Calculated properties

According to DFT (PBEsol), Si segregant at the Ti-terminated Cu(111)/TiN(111) coincidence interface (areal solute density 1/0.66 nm⁻², commensurate 4:3 surface cells, θ = 30°, ε(TiN) = -2.4%, -2.4%) (remark: the same calculation in r2SCAN missed its lab check; an idealized interface, with no sites tried inside the TiN; the conductor would break within itself first) has a solute-induced change in the work of separation per solute atom in the Rice-Wang model, solute on the Cu side after fracture (negative = embrittling) of 0.16 eV. According to harmonic transition-state theory on rev-vdW-DF2, cleavage of fluorine from surface-bound WO<sub>2</sub>F, with WO<sub>2</sub> and F both staying adsorbed, on tetragonal WSi<sub>2</sub>(112) terminated by silicon (remark: this method missed its lab check on barriers; the surface itself rearranges) has a 300 °C reverse rate constant per site at unit coverages, log10(k/s⁻¹) of 3.3.